First-principles data

Compound	Symmetry	Case	Functional	Remark	Result
ferroelectric orthorhombic hafnia	-	Al-for-Hf substitution neighboring H at an interstitial site, charge -1, spin 1/2, about C1 symmetry, nucleus: O with 4 Hf at 2.10 to 2.27 Å, 2.27 Å from the atom with the most spin	HSE06	this charge is never the stable one; the electron may be partly the host's own; the sign means little, as η is near 1	e²qQ/h for ¹⁷O 1.10 MHz; EFG asymmetry parameter η 0.92
hydroxylated (101) face of α-cristobalite (SiO2) bearing 4.9 Q³ silanols per nm²	-	etch step (*O)SiCl3 + HCl(g) → *OH + SiCl4(g) (HCl breaking the last Si-O back bond; once the site has reacted with 2 HCl), 1.63 nm² surface cell	HSE06-D3(BJ)//r2SCAN+rVV10 with a CCSD(T) cluster correction	not checked against measurements	adsorption energy of the pre-reaction complex (negative if exothermic) -0.49 eV; ΣE(isolated products) − ΣE(isolated reactants) 0.64 eV; adsorbed product complex energy with respect to the isolated reactants 0.21 eV; desorption energy of the gas-phase product 0.44 eV
tungsten carbide	No. 187	isostructural with WC, tensile axis [0001], superposed isotropic pressure held at 4 GPa, remaining stresses relaxed, stress and strain with respect to the hydrostatically compressed crystal	PBEsol	past the first instability in r2SCAN	true stress σ at a tensile strain of 15% 94.0 GPa; true stress σ at a tensile strain of 17.5% 101.9 GPa; true stress σ at a tensile strain of 20% 107.1 GPa; true stress σ at a tensile strain of 22.5% 110.2 GPa; true stress σ at a tensile strain of 25% 111.9 GPa; true stress σ at a tensile strain of 27.5% 113.0 GPa
Al(CH3)3* + CuI* → Al(CH3)3I* + Cu* reaction on the θ phase of CuAl2, (101) surface, Al/Cu-terminated	-	-	r2SCAN+rVV10//rev-vdW-DF2	the same calculation in rev-vdW-DF2 missed its lab check; the surface itself rearranges; no saddle was found on the path; further bonds break past the saddle; the top lies below the separated reactants or products	energy barrier of the proposed pathway from the isolated adsorbed reactants 0.02 eV
diamond cubic silicon	-	substitutional B neighboring Ni at an interstitial site, charge 0, spin 1/2, about Cs symmetry, nucleus: Si with 4 Si at 2.36 to 2.40 Å and 1 Ni at 2.77 Å, 2.77 Å from the atom with the most spin	r2SCAN on HSE06 geometries	another electronic state than HSE06's	N↑ − N↓ in the atom's Voronoi cell 0.007 electrons
wurtzite AlN	P63mc	Pd on Al's site, charge -1, spin 1, about Cs symmetry, nucleus: N with 3 Al at 1.81 to 1.85 Å and 1 Pd at 2.14 Å, 2.14 Å from the atom with the most spin, mean of 2 alike	PBEsol on HSE06 geometries	-	¹⁴N Fermi contact hyperfine constant 2.59 MHz; nitrogen-14 anisotropic hyperfine parameter (A∥ − a)/2 2.36 MHz; ¹⁴N nuclear quadrupole coupling constant 1.23 MHz; N↑ − N↓ in the atom's Voronoi cell 0.135 electrons
the reaction TiBr4* → TiBr3* + Br* on Al-terminated Al3Ti(110) precovered with 3.6 CH3CH(CH2)CH3 per nm²	-	1.4 nm² cell	harmonic transition-state theory on rev-vdW-DF2	this method missed its lab check on clean surfaces' barriers; the program warned about an electronic state; an adsorbed state may be short-lived; the layer rearranges into a higher form than its reference, and a lower one may exist; may be too fast, as any rise to the separated fragments isn't counted	log10 of the forward rate constant in s⁻¹ at 200 °C 0.4; log10 of the forward rate constant in s⁻¹ at 300 °C 2.3; log10 of the forward rate constant in s⁻¹ at 400 °C 3.7
amorphous In-Ga-Zn oxide (In:Ga:Zn = 1:3:2)	-	O atom (bonded to 2 Ga and 1 Zn at 1.82 to 1.98 Å), defect-free, quenched sample 8	r2SCAN with semicore states	such values missed their lab check; a learned potential made the glass	electric quadrupole coupling constant C_Q of the O-17 nucleus 5.41 MHz
Zn/Ge co-doped rocksalt AlN with 8.33% Zn and 8.33% Ge on the cation sites	-	fully relaxed Al40Zn4Ge4N48 supercell, one special quasi-random structure	r2SCAN+rVV10	-	effective coordination number of nitrogen 5.9; average first-shell bond length of N 2.031 angstrom
amorphous In2O3 (a-In2O3)	-	O atom (bonded to 3 In; 3.91 Å from the defect) at an O vacancy holding one H (charge +1; as H on metal; the missing O was bonded to 3 In; nearest metals In at 2.1 Å, In at 2.2 Å, In at 2.3 Å, In at 3.1 Å and In at 3.2 Å)	LAK on r2SCAN geometries	such values missed their lab check; a learned potential made the glass	electric quadrupole coupling constant C_Q of the O-17 nucleus 5.71 MHz
clean Ge(100)-p(2×2) buckled-dimer surface after addition of 6.3 HCl per nm²	-	recoil ejection of Cl from the surface, outermost Cl atom with 1 Cl-Ge bond to the surface, 4.796 eV recoil along the outward surface normal, 1.28 nm² cell, 0 K, single trajectory	r2SCAN molecular dynamics	-	restoring force on the chlorine atom at t = 10.31 fs 2.40 eV/Å; restoring force on the chlorine atom at t = 22.77 fs 2.19 eV/Å; restoring force on the chlorine atom at t = 38.17 fs 1.65 eV/Å; restoring force on the chlorine atom at t = 55.77 fs 0.98 eV/Å; restoring force on the chlorine atom at t = 77.77 fs 0.61 eV/Å; restoring force on the chlorine atom at t = 106.37 fs 0.29 eV/Å
wurtzite ZnS with Mg on 4.17% of the cation sites	-	stress-free, one quasi-random Zn46Mg2S48 cell, single domain	r2SCAN+rVV10	not checked against measurements	e33 0.23 C/m2; e31 -0.18 C/m2; e15 -0.14 C/m2; effective piezoelectric stress coefficient e31,f of a clamped film -0.25 C/m2
titanium digermanide	No. 70	(001) surface plane, C54 structure, axes b < a < c, 17.5 Å slab, relaxed in the 1×1 cell, cut between atomic planes 2.19 Å apart, with Ti and Ge outermost on both sides	r2SCAN	the slab may have begun to change phase, so it may depend on the thickness	E_vac − E_F 4.17 eV
amorphous In-Ga-Zn oxide (In:Ga:Zn = 5:1:6)	-	O atom (bonded to 1 In and 3 Zn; 2.73 Å from the defect) at interstitial H (charge -1; as H on metal; nearest metals Zn at 1.7 Å, In at 1.9 Å, Zn at 2.2 Å, Zn at 3.3 Å and Zn at 3.3 Å)	r2SCAN	not checked against measurements; a learned potential made the glass; usually not the lowest form at this charge; without the cell's charged background, about 0.2 eV higher per unit of positive charge; with the core hole its sign may differ	O 1s binding energy shift without final-state effects, relative to the O average in the defect-free film -0.08 eV; O 1s BE shift (initial state only, same atom, defective minus pristine) -0.49 eV
Ti substituting for Si at the Σ5 (310)[001] symmetric tilt grain boundary in fluorite CoSi2	-	1.12 solute atoms per nm²	PBEsol + Landauer transport	the same calculation in r2SCAN missed its lab check on pure metals' clean boundaries; a lower structure may exist; may not be converged	added area-specific resistance vs. the undoped boundary 0.2 fΩ m²; areal resistance 2.43 fΩ m²; mean reflection coefficient for electrons 66.2 %; Landauer–Büttiker conductance per unit area 0.2729 ×10¹⁵ S/m²
HfZrO4	Pc	Ti on Hf's site next to Y on Hf's site, polar orthorhombic phase, Hf and Zr in alternate (001) planes, charge 0, spin 1/2, about C1 symmetry, nucleus: O with 2 Hf at 2.06 to 2.13 Å and 1 Zr at 2.18 Å, 2.7 Å from the atom with the most spin	HSE06	a lower, rearranged state exists	Fermi contact hyperfine coupling a_iso of ¹⁷O -6.34 MHz; anisotropic part b of the ¹⁷O hyperfine interaction (A∥ = a_iso + 2b) -6.41 MHz; e²qQ/h for ¹⁷O 1.03 MHz; EFG asymmetry parameter η 0.61; N↑ − N↓ in the atom's Voronoi cell 0.035 electrons; site-projected net spin of s character (PAW sphere) 0.001 electrons
formation of AlCl* and N(CH3)2* from Al(N(CH3)2)Cl* on the NiAl(100) surface terminated by aluminum	-	-	rev-vdW-DF2	this method puts whole depositions too far uphill	reaction energy E_rxn, non-interacting separate adsorbates -0.14 eV
monoclinic zirconium dioxide	-	Si-for-Zr substitution neighboring a Ti-for-Zr substitution, charge -1, spin 1/2, about C1 symmetry, nucleus: Zr with 7 O at 2.06 to 2.29 Å, 3.34 Å from the atom with the most spin	HSE06	hardly checked against measurements for such a metal; the isotropic part is numerically unsure by about 3 MHz; the isotropic part lacks core polarization	a_iso(⁹¹Zr) -6.16 MHz
bare Mo(110)	-	C atom (bonded to 3 H and C; one of 6 alike) of intact adsorbed W(NtBu)2(NMe2)2, coverage 0.65 per nm²	PBEsol ΔSCF on r2SCAN+rVV10 geometries	not checked against measurements; partly dissociated, with a bond stretched by over 18%; at best metastable, as a reacted form is lower	core-level C 1s binding-energy shift (relative to C bonded to 3 H and C in gaseous W(NtBu)2(NMe2)2, after adding the adsorbate-free surface's work function) -0.73 eV
pristine Si0.5Ge0.5(100) in the p(2×2) asymmetric-dimer configuration	-	recoil ejection of Ge from the surface, PKA: Ge with 3 Ge–Si bonds to the surface, depth from topmost atom: 0.05 Å, direction: outward normal, cell: 1.22 nm², temperature: 0 K	r2SCAN	Bader's method divides the host's own bonds unreliably	initial Bader charge of the Ge recoil atom -0.05 e; mean Bader charge on the bonded Si neighbors before the kick 0.18 e
the aqueous oxidation of the Ge-Ge bond of Ge(GeH3)2(OH)-GeH3 (a cluster model of germanium) by H2O2	-	3 further explicit waters, etchant at 1 mol/L, one-step oxidation	ωB97M-V/C-PCM//B3LYP-D4	this method missed its lab check	Gibbs energy barrier ΔG‡ from separated reactants, Ge-Ge and O-O rupture with 2 Ge-O bonds formed, 25 °C 156.7 kJ mol⁻¹
the aqueous cleavage of the Si-N bond of Si(OH)2F-NHSiH3 (a cluster model of silicon nitride) by water (helped by H3PO4)	-	3 further explicit waters, etchant at 1 mol/L, associative path	LC-ωPBE-D3(BJ)/SMD//B3LYP-D4	this method missed its lab check	Gibbs free energy of the reactant complex relative to the separated reactants at 25 °C 12.6 kJ mol⁻¹
short-circuited Pt(001)/BaTiO3(001)/Pt(001) capacitor with a tetragonal P4mm film	-	film of 17 cation planes, both ends BaO, biaxially strained by -3%, platinum (fcc) electrodes strained to the film, abrupt, single domain, numbering from the interface with negative polarization bound charge	r2SCAN+rVV10	not checked against measurements	average cation Bader charge in cation layer 1 1.52 e; average cation Bader charge in cation layer 2 2.25 e; average cation Bader charge in cation layer 3 1.56 e; average cation Bader charge in cation layer 4 2.26 e; average cation Bader charge in cation layer 5 1.56 e; average cation Bader charge in cation layer 6 2.26 e
a shorted capacitor of polar (Pca21) Hf0.5Zr0.5O2 (001) between Ti-ended TiN(111) electrodes	-	8 cation planes thick, ordered alloy, rock-salt TiN strained to fit the film, abrupt single-domain model, polarization counted from cubic fluorite, with 1/2 O removed and 1/2 N added for each outermost cation at its top interface, polarized away from the top interface	r2SCAN+rVV10	not checked against measurements; the film became distorted at an interface	out-of-plane electric field in the film (negative when opposite to the polarization) -4.1 MV/cm
As at the coincidence interface of Cu(111) with Ru(0001)	-	one solute atom per 0.72 nm², matched at 13:12 surface cells, rotated by 16.1°, Ru strained by -2.7% and -2.7%	RPBE	the same calculation in r2SCAN missed its lab check; an idealized interface, with no sites tried inside the Ru; the conductor would break within itself first	Rice-Wang change in work of separation per solute atom, solute on the Ru fracture surface (negative if embrittling) -1.56 eV
gas-phase formation of ScClF2 and HCl from ScCl2F and HF by protonolysis	-	-	PW6B95-D3(BJ)//ωB97X-D3(BJ)	the same calculation in ωB97M-V missed its lab check on transition metals' reaction enthalpies	Δ_rH(298 K) -17.3 kJ mol⁻¹
alpha-AlF3 (01-12), 6-fold coordinated site	-	reaction Al(OH)* + F* + H2O(g) → Al(OH)2* + HF(g) at a top Al atom (originally bonded to 6 F), 1.92 nm² surface cell	HSE06-D3(BJ)//r2SCAN+rVV10	not checked against measurements	reaction energy of the ligand's uptake 0.10 eV
amorphous In-Ga-Zn oxide (In:Ga:Zn = 1:2:1)	-	O atom (bonded to 2 In and 1 Ga at 2.04 to 2.16 Å), defect-free, quenched sample 8	LAK on r2SCAN geometries	such values missed their lab check; a learned potential made the glass	electric quadrupole coupling constant C_Q of the O-17 nucleus 5.66 MHz
clean Cu(111) surface	-	surface Cu atom (bonded to 9 Cu, and to C of the adsorbate; 0.1 Å above the adsorbate-free surface's top heavy atom; one of 3 alike) beside the adsorbed product of the step CoCp(CO)2 → Co(C5H5)(CO)* + CO*, surface coverage 1.14 nm⁻²	r2SCAN ΔSCF on r2SCAN+rVV10 geometries	its lab check passed, but had no case like this; not fully relaxed in its magnetic state; the product may have lower forms	Cu 2p3/2 binding energy (referenced to the Fermi level, calibrated to one measured line) 933.02 eV; copper 2p3/2 core-electron binding energy shift (ΔCEBE) from the same level in the substrate 0.21 eV; initial-state contribution to the substrate-referenced copper 2p3/2 binding-energy shift 0.30 eV; screening component of the substrate-referenced copper 2p3/2 binding-energy shift -0.09 eV
4H-silicon carbide	No. 186	S-for-C substitution neighboring a Ti-for-Si substitution, minimum-energy configuration at every charge state	DD-r2SCAN	not checked against measurements	algebraically smallest eigenvalue of P_ij, the elastic dipole tensor, in the 0 charge state (positive if the crystal expands) 14.7 eV; middle principal value of the elastic dipole tensor P_ij at q = 0 (positive = expands the crystal) 27.2 eV; largest eigenvalue of the defect force-dipole tensor at charge 0 (positive when the defect expands the lattice) 27.2 eV
amorphous InGaZnO4 with 6.9 OH/nm²	-	band of the symmetric C-H stretch of CH3 bonded to Sn (3 modes per cell) at the reacting site before the step O-SnMe3* + H2O → O-SnMe2(OH)* + CH4 (earlier: SnMe4 binds at O-H and loses Me as CH4), cell area 1.2 nm²	r2SCAN+rVV10	such values missed their lab check in r2SCAN+rVV10; one small patch, and a learned potential made the glass	harmonic band position averaged over modes with intensities as weights 3024 cm^-1; Morse-estimated fundamental ν_01 2897 cm^-1; ω_harm (D in place of H) 2165 cm^-1
C diffusion along the Σ5 (210)[001] symmetric tilt grain boundary in fcc Au	-	-	r2SCAN	this method missed its lab check	interstitial C migration energy along [001] 0.37 eV; interstitial C migration energy along [1-20] 0.42 eV